crystal & system & theory & remark & number of contacts from film Zr to electrode Si, normalized by interface area [per nm²] & minimum Zr(film)–Si(electrode) interatomic distance d$_{min}$ [Å] & mean interfacial bond length between film Zr and electrode Si [Å] \\
\hline
FE Hf$_{0.5}$Zr$_{0.5}$O$_{2}$(001) (Pca2_1) between Si-terminated CoSi$_{2}$(001) plates with no voltage across them & 8 cation planes thick, ordered alloy, fluorite-type CoSi2 strained to fit the film, abrupt single-domain model, polarization counted from cubic fluorite, with 1/2 O removed for each outermost cation at its top interface, polarized toward the top interface, at the interface that the polarization points toward & r2SCAN+rVV10 & not checked against measurements; the electrode is strained by up to 5.1% & 15.1 & 2.80 & 2.87 \\